With r²SCAN on HSE06 geometries, we obtain for a complex of a C-on-N substitution and the H interstitial in h-boron nitride (at the measured lattice, charge -1, spin 1/2, about C3v symmetry, nucleus: B with 2 N at 1.45 Å and 1 C at 1.51 Å, 2.16 Å from the atom with the most spin, mean of 3 alike) (remark: this charge is never the stable one; in a test radical the isotropic part was over 25% off the all-electron value) a ¹¹B Fermi contact term A_iso of 8.31 MHz and a ¹¹B anisotropic hyperfine constant b (A∥ = a + 2b) of 4.98 MHz.